First-principles data

The (11-20) surface of Ti$_{2}$InN MAX phase (6.1 Å film) was studied in HSE, where its computed electronic band gap equals 0.0 eV. In the lab, bulk Ti2InN (Cr2AlC type, P63/mmc) shows a band gap of 0 eV (a metal, no gap). Within GW (G0W0@PBE), Li$_{3}$AlGa$_{2}$O$_{6}$ (#12) is found to have a computed electronic band gap of 6.8 eV. Within HSE, K4Pd2Te3Se (Cm) is found to have a computed electronic band gap of 1.7 eV. YScTa2O8 (P2) was studied in HSE, where its computed electronic band gap equals 5.8 eV.